Calculated properties

With DD-r2SCAN, we obtain for substitutional Sb on the Si site in sinoite (disilicon dinitride oxide) (total magnetic moment 1 μB for q = -2 and 0 μB for q = -3, metastable configuration at q = -2) (remark: one charge is never the lowest (negative U); the same atoms are lower as another defect; such values missed their lab check) an E_rel (q = -2, from the q = -3 geometry) of 1.35 eV, a Huang–Rhys factor on the q = -2 potential energy surface, starting from the q = -3 structure of 34, an accepting-mode phonon energy ħΩ for charge state -2, along the -2/-3 configuration coordinate of 35 meV, an E_rel (q = -3, from the q = -2 geometry) of 1.38 eV, a Huang–Rhys factor on the q = -3 potential energy surface, starting from the q = -2 structure of 39 and an accepting-mode phonon energy ħΩ for charge state -3, along the -2/-3 configuration coordinate of 30 meV.

With HISS, we obtain for Cu on Si's site in zinc-blende SiGe [F-43m] (an ordered alloy, net spin 1 μB at charge -2 and 0 μB at charge -3) (remark: such values missed their lab check) an E_rel (q = -2, from the q = -3 geometry) of 0.13 eV, a Huang–Rhys factor on the q = -2 potential energy surface, starting from the q = -3 structure of 8.3, an accepting-mode phonon energy ħΩ for charge state -2, along the -2/-3 configuration coordinate of 16 meV, an E_rel (q = -3, from the q = -2 geometry) of 0.12 eV, a Huang–Rhys factor on the q = -3 potential energy surface, starting from the q = -2 structure of 8.1 and an accepting-mode phonon energy ħΩ for charge state -3, along the -2/-3 configuration coordinate of 15 meV.

Calculations on a N vacancy defect neighboring substitutional Ga on the Al site in aluminum nitride (AlN) (net magnetization 0 μB (q = +1), 1 μB (q = 0)) with DD-r2SCAN (remark: such values missed their lab check) yield an E_rel (q = +1, from the q = 0 geometry) of 0.90 eV, a Huang–Rhys factor on the q = +1 potential energy surface, starting from the q = 0 structure of 20, an accepting-mode phonon energy ħΩ for charge state +1, along the +1/0 configuration coordinate of 39 meV, an E_rel (q = 0, from the q = +1 geometry) of 0.90 eV, a Huang–Rhys factor on the q = 0 potential energy surface, starting from the q = +1 structure of 19 and an accepting-mode phonon energy ħΩ for charge state 0, along the +1/0 configuration coordinate of 41 meV.

With r²SCAN, we obtain for substitutional Cl on the O site in baddeleyite (zirconia) (O site surrounded by 3 Zr atoms averaging 2.09 Å away, m_tot(q = +1) = 0 μB, m_tot(q = 0) = 1 μB) (remark: from an extrapolated curve; such values missed their lab check) an E_rel (q = 0, from the q = +1 geometry) of 0.52 eV and a Huang–Rhys factor on the q = 0 potential energy surface, starting from the q = +1 structure of 12.

Calculations on an interstitial C atom neighboring a substitutional Sn atom in silicon (Si) (net magnetization 1 μB (q = +1), 0 μB (q = 0)) with HSE (remark: such values missed their lab check) yield an E_rel (q = +1, from the q = 0 geometry) of 0.10 eV, a Huang–Rhys factor on the q = +1 potential energy surface, starting from the q = 0 structure of 3.6, an accepting-mode phonon energy ħΩ for charge state +1, along the +1/0 configuration coordinate of 29 meV, an E_rel (q = 0, from the q = +1 geometry) of 0.11 eV, a Huang–Rhys factor on the q = 0 potential energy surface, starting from the q = +1 structure of 3.7 and an accepting-mode phonon energy ħΩ for charge state 0, along the +1/0 configuration coordinate of 29 meV.

Calculations on substitutional C on the O site in rutile tin dioxide (total magnetic moment 1 μB for q = +5 and 0 μB for q = +4, metastable configuration at q = +4) with HSE (remark: it has rearranged away from the named sites; one charge is never the lowest (negative U); the same atoms are lower as another defect; an unsure charge correction; such values missed their lab check) yield an E_rel (q = +5, from the q = +4 geometry) of 1.00 eV, a Huang–Rhys factor on the q = +5 potential energy surface, starting from the q = +4 structure of 50, an accepting-mode phonon energy ħΩ for charge state +5, along the +5/+4 configuration coordinate of 15 meV and an accepting-mode phonon energy ħΩ for charge state +4, along the +5/+4 configuration coordinate of 17 meV.

Calculations on a substitutional S atom in cubic diamond (carbon) (net magnetization 1 μB (q = +1), 0 μB (q = 0)) with r²SCAN (remark: such values missed their lab check) yield an E_rel (q = +1, from the q = 0 geometry) of 0.54 eV, a Huang–Rhys factor on the q = +1 potential energy surface, starting from the q = 0 structure of 9.6, an accepting-mode phonon energy ħΩ for charge state +1, along the +1/0 configuration coordinate of 56 meV, an E_rel (q = 0, from the q = +1 geometry) of 0.36 eV, a Huang–Rhys factor on the q = 0 potential energy surface, starting from the q = +1 structure of 5.8 and an accepting-mode phonon energy ħΩ for charge state 0, along the +1/0 configuration coordinate of 63 meV.

Calculations on an O vacancy defect neighboring substitutional F on the O site in alpha-alumina [R-3c, rhombohedral] (total magnetic moment 0 μB for q = +3 and 1 μB for q = +2, metastable configuration at q = +2) with DD-r2SCAN (remark: the pair isn't bound at some charges; such values missed their lab check) yield an E_rel (q = +3, from the q = +2 geometry) of 1.82 eV, a Huang–Rhys factor on the q = +3 potential energy surface, starting from the q = +2 structure of 31, an accepting-mode phonon energy ħΩ for charge state +3, along the +3/+2 configuration coordinate of 53 meV, an E_rel (q = +2, from the q = +3 geometry) of 1.75 eV, a Huang–Rhys factor on the q = +2 potential energy surface, starting from the q = +3 structure of 30 and an accepting-mode phonon energy ħΩ for charge state +2, along the +3/+2 configuration coordinate of 52 meV.

With DD-r2SCAN, we obtain for antisite Si on the Hf sublattice in hafnon (hafnium silicate) (net magnetization 2 μB (q = +2), 1 μB (q = +1)) (remark: the same atoms are lower as another defect; such values missed their lab check) an E_rel (q = +2, from the q = +1 geometry) of 1.11 eV, a Huang–Rhys factor on the q = +2 potential energy surface, starting from the q = +1 structure of 28, an accepting-mode phonon energy ħΩ for charge state +2, along the +2/+1 configuration coordinate of 32 meV, an E_rel (q = +1, from the q = +2 geometry) of 1.43 eV, a Huang–Rhys factor on the q = +1 potential energy surface, starting from the q = +2 structure of 34 and an accepting-mode phonon energy ħΩ for charge state +1, along the +2/+1 configuration coordinate of 37 meV.

With r²SCAN, we obtain for Tc on Si's site in beta-Si3N4 [P63/m] (net spin 3 μB at charge -4 and 2 μB at charge -5) (remark: one charge is never the lowest (negative U); an unsure charge correction; such values missed their lab check) an E_rel (q = -4, from the q = -5 geometry) of 0.61 eV, a Huang–Rhys factor on the q = -4 potential energy surface, starting from the q = -5 structure of 12, an accepting-mode phonon energy ħΩ for charge state -4, along the -4/-5 configuration coordinate of 37 meV, an E_rel (q = -5, from the q = -4 geometry) of 0.63 eV, a Huang–Rhys factor on the q = -5 potential energy surface, starting from the q = -4 structure of 12 and an accepting-mode phonon energy ħΩ for charge state -5, along the -4/-5 configuration coordinate of 40 meV.

With HSE, we obtain for a La vacancy defect in rhombohedral lanthanum aluminate (net magnetization 2 μB (q = -1), 1 μB (q = -2)) (remark: from an extrapolated curve; such values missed their lab check) an E_rel (q = -1, from the q = -2 geometry) of 1.03 eV and a Huang–Rhys factor on the q = -1 potential energy surface, starting from the q = -2 structure of 39.

With HSE, we obtain for an interstitial H atom in cubic boron arsenide [F-43m, cubic] (total magnetic moment 1 μB for q = 0 and 0 μB for q = -1, metastable configuration at q = -1) (remark: such values missed their lab check) an E_rel (q = 0, from the q = -1 geometry) of 0.19 eV, a Huang–Rhys factor on the q = 0 potential energy surface, starting from the q = -1 structure of 8.5, an accepting-mode phonon energy ħΩ for charge state 0, along the 0/-1 configuration coordinate of 22 meV, an E_rel (q = -1, from the q = 0 geometry) of 0.14 eV, a Huang–Rhys factor on the q = -1 potential energy surface, starting from the q = 0 structure of 7.6 and an accepting-mode phonon energy ħΩ for charge state -1, along the 0/-1 configuration coordinate of 19 meV.

Calculations on a vacancy of Ti in rutile TiO2 [P42/mnm] (net spin 2 μB at charge 0 and 1 μB at charge -1) with r²SCAN (remark: one charge is never the lowest (negative U); depends on the cell's size; such values missed their lab check) yield an E_rel (q = -1, from the q = 0 geometry) of 1.40 eV.

Calculations on substitutional Sr on the Al site in ordered AlSb0.5As0.5 [P-4m2, tetragonal] (ordered alloy) with r2SCAN+rVV10 with HSE06 band edges (remark: unreliable, as a larger cell changes the relaxation energy greatly; this method missed its lab check on levels) yield a reorganization energy for electron capture by the q = 0 defect of 0.30 eV and a mean phonon energy ħω for electron capture at q = 0 of 26 meV.

With r²SCAN, we obtain for an O vacancy defect neighboring substitutional Li on the Ga site in monoclinic gallium oxide (Ga site: 4-fold O coordination, mean distance 1.84 Å, O site: 3-fold Ga coordination, mean distance 1.91 Å, net moment 2 μB (q = +2) and 1 μB (q = +1)) (remark: one charge would lose its carrier to a band; from an extrapolated curve; such values missed their lab check) an E_rel (q = +2, from the q = +1 geometry) of 0.68 eV and a Huang–Rhys factor on the q = +2 potential energy surface, starting from the q = +1 structure of 16.

With HSE, we obtain for a Ga vacancy defect neighboring antisite Zn on the Ga sublattice in IGZO (InGaZnO4) [P2/m, monoclinic] (ordered cations, spin moment of 4 μB in the +2 charge state and 3 μB in the +1 charge state) (remark: the same atoms are lower as another defect; from an extrapolated curve; such values missed their lab check) an E_rel (q = +2, from the q = +1 geometry) of 0.64 eV and a Huang–Rhys factor on the q = +2 potential energy surface, starting from the q = +1 structure of 20.

With HSE, we obtain for an As vacancy defect neighboring substitutional O on the As site in gallium arsenide (GaAs) (total magnetic moment 1 μB for q = +1 and 0 μB for q = 0, metastable configuration at q = +1) (remark: one charge is never the lowest (negative U); such values missed their lab check) an E_rel (q = 0, from the q = +1 geometry) of 0.37 eV.

With HSE, we obtain for an interstitial H atom neighboring substitutional F on the O site in ordered Hf0.5Zr0.5O2 [Pc, monoclinic] (O site, 1 Hf + 2 Zr neighbours at a mean 2.11 Å, net moment 0 μB at charge 0 and 1 μB at charge -1) (remark: one charge is never the lowest (negative U); from an extrapolated curve; such values missed their lab check) an E_rel (q = -1, from the q = 0 geometry) of 0.87 eV and a Huang–Rhys factor on the q = -1 potential energy surface, starting from the q = 0 structure of 27.

With HISS, we obtain for a C vacancy defect neighboring substitutional vanadium on the Si site in 4H-silicon carbide [P6_3mc, hexagonal] (on the hexagonal site of C and the quasi-cubic site of Si, magnetic moment 1 μB at charge +2 and 2 μB at charge +1, metastable configuration at charge +1) (remark: such values missed their lab check) an E_rel (q = +2, from the q = +1 geometry) of 0.40 eV, a Huang–Rhys factor on the q = +2 potential energy surface, starting from the q = +1 structure of 6.6, an accepting-mode phonon energy ħΩ for charge state +2, along the +2/+1 configuration coordinate of 54 meV, an E_rel (q = +1, from the q = +2 geometry) of 0.44 eV, a Huang–Rhys factor on the q = +1 potential energy surface, starting from the q = +2 structure of 7.2 and an accepting-mode phonon energy ħΩ for charge state +1, along the +2/+1 configuration coordinate of 54 meV.

Calculations on substitutional Cu on the Ti site in tetragonal strontium titanate [I4/mcm, tetragonal] (net magnetization 0 μB (q = +1), 1 μB (q = 0)) with HSE (remark: a lower electronic state was found; depends on the cell's size; may include a distortion of the host itself; such values missed their lab check) yield an E_rel (q = +1, from the q = 0 geometry) of 1.13 eV, a Huang–Rhys factor on the q = +1 potential energy surface, starting from the q = 0 structure of 33, an accepting-mode phonon energy ħΩ for charge state +1, along the +1/0 configuration coordinate of 27 meV, an E_rel (q = 0, from the q = +1 geometry) of 1.39 eV, a Huang–Rhys factor on the q = 0 potential energy surface, starting from the q = +1 structure of 35 and an accepting-mode phonon energy ħΩ for charge state 0, along the +1/0 configuration coordinate of 35 meV.

With HISS, we obtain for substitutional W on the Hf site neighboring substitutional Si on the Hf site in monoclinic hafnium oxide [P2_1/c, monoclinic] (total magnetic moment 1 μB for q = +1 and 2 μB for q = 0, metastable configuration at q = 0) (remark: such values missed their lab check) an E_rel (q = +1, from the q = 0 geometry) of 1.05 eV, a Huang–Rhys factor on the q = +1 potential energy surface, starting from the q = 0 structure of 19, an accepting-mode phonon energy ħΩ for charge state +1, along the +1/0 configuration coordinate of 48 meV, an E_rel (q = 0, from the q = +1 geometry) of 1.09 eV, a Huang–Rhys factor on the q = 0 potential energy surface, starting from the q = +1 structure of 21 and an accepting-mode phonon energy ħΩ for charge state 0, along the +1/0 configuration coordinate of 46 meV.

Calculations on substitutional Sn on the Si site neighboring substitutional F on the O site in alpha-quartz silica [P3_221, trigonal] (total magnetic moment 1 μB for q = 0 and 0 μB for q = -1, metastable configuration at q = 0) with HISS (remark: it has rearranged away from the named sites; such values missed their lab check) yield an E_rel (q = 0, from the q = -1 geometry) of 1.47 eV and an E_rel (q = -1, from the q = 0 geometry) of 1.68 eV.

With HISS, we obtain for interstitial Ta in wurtzite GaN [P63mc] (net spin 1 μB at charge +2 and 0 μB at charge +1, in a metastable form at charge +1) (remark: the same atoms are lower as another defect; a lower electronic state was found; such values missed their lab check) an E_rel (q = +2, from the q = +1 geometry) of 0.68 eV and an E_rel (q = +1, from the q = +2 geometry) of 0.81 eV.

Calculations on antisite Se on the Zn sublattice in zinc selenide (ZnSe) (net magnetization 1 μB (q = +1), 0 μB (q = 0)) with r²SCAN (remark: such values missed their lab check) yield an E_rel (q = +1, from the q = 0 geometry) of 0.30 eV, a Huang–Rhys factor on the q = +1 potential energy surface, starting from the q = 0 structure of 20, an accepting-mode phonon energy ħΩ for charge state +1, along the +1/0 configuration coordinate of 13 meV, an E_rel (q = 0, from the q = +1 geometry) of 0.49 eV, a Huang–Rhys factor on the q = 0 potential energy surface, starting from the q = +1 structure of 31 and an accepting-mode phonon energy ħΩ for charge state 0, along the +1/0 configuration coordinate of 15 meV.